r²SCAN+U gives FeGaTeO6 [#163] (at 300 K) a 50% thermal conductivity accumulation frequency of 80 cm⁻¹ and a 90% thermal conductivity accumulation frequency of 231 cm⁻¹. r²SCAN+rVV10 predicts that ordered Ga0.5Al0.5Sb0.5As0.5 [#160] (at 300 K) has a 50% thermal conductivity accumulation frequency of 51 cm⁻¹ and a 90% thermal conductivity accumulation frequency of 96 cm⁻¹. r2SCAN meta-GGA predicts that Lu2CdS4 [Fd-3m] (at 300 K) has a 50% thermal conductivity accumulation frequency of 28 cm⁻¹ and a 90% thermal conductivity accumulation frequency of 85 cm⁻¹. r2SCAN meta-GGA gives Hf2ZrNi4Bi4 [#121] (at 600 K) a 50% thermal conductivity accumulation frequency of 40 cm⁻¹ and a 90% thermal conductivity accumulation frequency of 103 cm⁻¹. r²SCAN+rVV10 predicts that In3AsP2 [Cc] (at 300 K) has a 50% thermal conductivity accumulation frequency of 37 cm⁻¹ and a 90% thermal conductivity accumulation frequency of 74 cm⁻¹. r2SCAN meta-GGA gives GaSb3(PO4)6 [#146] (at 600 K) a 50% thermal conductivity accumulation frequency of 54 cm⁻¹ and a 90% thermal conductivity accumulation frequency of 232 cm⁻¹. r2SCAN meta-GGA predicts that TaFeRuGa [#216] (at 600 K) has a 50% thermal conductivity accumulation frequency of 103 cm⁻¹ and a 90% thermal conductivity accumulation frequency of 209 cm⁻¹. r2SCAN meta-GGA gives GdCuO2 [#166] (at 300 K) a 50% thermal conductivity accumulation frequency of 45 cm⁻¹ and a 90% thermal conductivity accumulation frequency of 114 cm⁻¹. r2SCAN meta-GGA gives Na2YbGeO4 [#121] (at 300 K) a 50% thermal conductivity accumulation frequency of 51 cm⁻¹ and a 90% thermal conductivity accumulation frequency of 160 cm⁻¹. r2SCAN meta-GGA predicts that dinickel germanide [#62] (at 300 K) has a 50% thermal conductivity accumulation frequency of 66 cm⁻¹ and a 90% thermal conductivity accumulation frequency of 185 cm⁻¹. r2SCAN meta-GGA predicts that Ag2In2GeO6 [#12] (at 300 K) has a 50% thermal conductivity accumulation frequency of 56 cm⁻¹ and a 90% thermal conductivity accumulation frequency of 189 cm⁻¹. r²SCAN+U gives MgVO2 [#166] (at 300 K) a 50% thermal conductivity accumulation frequency of 140 cm⁻¹ and a 90% thermal conductivity accumulation frequency of 342 cm⁻¹. r²SCAN+rVV10 gives Ba3LaYS6 [#167] (at 300 K) a 50% thermal conductivity accumulation frequency of 37 cm⁻¹ and a 90% thermal conductivity accumulation frequency of 132 cm⁻¹. r2SCAN meta-GGA predicts that aluminum fluoride [#204] (at 300 K) has a 50% thermal conductivity accumulation frequency of 175 cm⁻¹ and a 90% thermal conductivity accumulation frequency of 427 cm⁻¹. r²SCAN+U predicts that La2ZnFeO6 [#148] (at 300 K) has a 50% thermal conductivity accumulation frequency of 197 cm⁻¹ and a 90% thermal conductivity accumulation frequency of 456 cm⁻¹. r2SCAN meta-GGA gives ordered In0.125Ga0.875N [#8] (at 300 K) a 50% thermal conductivity accumulation frequency of 80 cm⁻¹ and a 90% thermal conductivity accumulation frequency of 202 cm⁻¹. r2SCAN meta-GGA gives Tm2S3 [R-3c] (at 600 K) a 50% thermal conductivity accumulation frequency of 36 cm⁻¹ and a 90% thermal conductivity accumulation frequency of 103 cm⁻¹. r2SCAN meta-GGA gives CaPtTeO6 [#149] (at 300 K) a 50% thermal conductivity accumulation frequency of 85 cm⁻¹ and a 90% thermal conductivity accumulation frequency of 163 cm⁻¹. r2SCAN meta-GGA gives wurtzite BeO [P63mc] (at 300 K) a 50% thermal conductivity accumulation frequency of 366 cm⁻¹ and a 90% thermal conductivity accumulation frequency of 549 cm⁻¹. r2SCAN meta-GGA gives kesterite-type copper zinc germanium sulfide (at 600 K) a 50% thermal conductivity accumulation frequency of 40 cm⁻¹ and a 90% thermal conductivity accumulation frequency of 70 cm⁻¹. r2SCAN meta-GGA gives Li2BeSiS4 [#82] (at 300 K) a 50% thermal conductivity accumulation frequency of 74 cm⁻¹ and a 90% thermal conductivity accumulation frequency of 169 cm⁻¹. r²SCAN+U predicts that LuMoO4 [#15] (at 300 K) has a 50% thermal conductivity accumulation frequency of 62 cm⁻¹ and a 90% thermal conductivity accumulation frequency of 269 cm⁻¹. r2SCAN meta-GGA predicts that CuAl2CrTi2S8 [#8] (at 300 K) has a 50% thermal conductivity accumulation frequency of 51 cm⁻¹ and a 90% thermal conductivity accumulation frequency of 94 cm⁻¹. r²SCAN+U gives Bi2AlCrO6 [#146] (at 600 K) a 50% thermal conductivity accumulation frequency of 50 cm⁻¹ and a 90% thermal conductivity accumulation frequency of 246 cm⁻¹. r2SCAN meta-GGA gives Mg2InCr3S8 [R-3m] (at 600 K) a 50% thermal conductivity accumulation frequency of 52 cm⁻¹ and a 90% thermal conductivity accumulation frequency of 157 cm⁻¹. r²SCAN+rVV10 gives Mg3BiSb [#11] (at 300 K) a 50% thermal conductivity accumulation frequency of 25 cm⁻¹ and a 90% thermal conductivity accumulation frequency of 79 cm⁻¹. r2SCAN meta-GGA predicts that rock-salt hafnium nitride (at 300 K) has a 50% thermal conductivity accumulation frequency of 98 cm⁻¹ and a 90% thermal conductivity accumulation frequency of 140 cm⁻¹. r2SCAN meta-GGA predicts that Co [P4132] (at 300 K) has a 50% thermal conductivity accumulation frequency of 68 cm⁻¹ and a 90% thermal conductivity accumulation frequency of 238 cm⁻¹. r2SCAN meta-GGA gives stannite Cu2ZnSiS4 [I-42m] (at 300 K) a 50% thermal conductivity accumulation frequency of 39 cm⁻¹ and a 90% thermal conductivity accumulation frequency of 69 cm⁻¹. r²SCAN+rVV10 gives ZrSeS2 [P21/m] (at 300 K) a 50% thermal conductivity accumulation frequency of 58 cm⁻¹ and a 90% thermal conductivity accumulation frequency of 151 cm⁻¹. r2SCAN meta-GGA predicts that Sm2OS2 [#14] (at 300 K) has a 50% thermal conductivity accumulation frequency of 44 cm⁻¹ and a 90% thermal conductivity accumulation frequency of 132 cm⁻¹. r²SCAN+rVV10 predicts that Cs2SnSe3 [#12] (at 300 K) has a 50% thermal conductivity accumulation frequency of 23 cm⁻¹ and a 90% thermal conductivity accumulation frequency of 63 cm⁻¹.